Simulation summary

[r2SCANh] Sn3GeS4 (#146): mean atomic volume = 25.3 Å3/atom
[r2SCAN] AlInLi2 (#166): mean atomic volume = 17.7 Å3/atom
[r2SCAN] Pb2CaTeO6 (#147): mean atomic volume = 19.3 Å3/atom
[r2SCAN+rVV10] Ga2MgGeSb4 (#82): mean atomic volume = 29.8 Å3/atom